With LDA, we obtain for the (010) facet of GeSi4C (Imm2) (film thickness 5.4 Å) a density of states within about 0.2 eV of the Fermi energy of 0.452 states/eV per atom.
Calculations on the (11-20) facet of Li4NCl (R-3m) (film thickness 3.6 Å) with r²SCAN (remark: doubtful: it includes the strain energy of another functional's geometry) yield a specific surface energy of 0.48 J/m2.
With GGA-PBE, we obtain for a neutral vacant magnesium site (site 3 of 3) in Mg5ZnO6 (magnesium zinc oxide) (C2/m) (cell size N_atoms = 24) a mean outward displacement of first-shell atoms from the defect site of 0.121 Å and a largest host-atom relaxation distance of 0.143 Å.
Calculations on the (010) facet of Ge2BiSbTe5 (Cm) (film thickness 12.1 Å) with HSE yield a calculated VBM–CBM gap of 1.02 eV.
Experimentally, SiO2 (amorphous) has an ionisation energy of 9.4 eV. Calculations on the (100) facet of rutile-type SiO2 (film thickness 12.6 Å) with LAK yield an ionization potential (IP) of 9.11 eV.
Calculations on a neutral Cd-on-Sn antisite in stannite Cu2CdSnSe4 (I-42m) (32-atom cell) with GGA-PBEsol yield a mean outward displacement of first-shell atoms from the defect site of 0.014 Å and a largest host-atom relaxation distance of 0.091 Å.
Calculations on the (11-20) facet of MnTe (manganese telluride) (P63/mmc) (film thickness 8.3 Å) with HSEsol (remark: not the ground state) yield a total magnetic moment per atom of 2.44 μB per atom.
Calculations on a neutral vacant oxygen site (site 3 of 3) in Mg4H2O5 (P-3m1) (relative to the pure elements, supercell of 44 atoms) with PBE+D3(BJ) yield an E_form of 6.96 eV.